hydroxyl-terminated wurtzite ZnO(0001) with bridging OH at a surface density of 5.6 nm⁻², surface Zn atom (bonded to 3 O, and to O of the adsorbate; 1.4 Å below the adsorbate-free surface's top heavy atom) beside the adsorbed product of the step OH* + EtOH → OEt* + H2O, surface coverage 0.92 nm⁻² by r2SCAN ΔSCF on r2SCAN+rVV10 geometries (remark: the slab has an unscreened polarization field; the slab's own field lowers the top's lines by roughly 0.2 eV against the substrate's; the product may have lower forms) → core-level Zn 2p3/2 binding-energy shift (relative to the substrate's own line) 0.27 eV, initial-state part of the Zn 2p3/2 shift (relative to the substrate's own line) 0.18 eV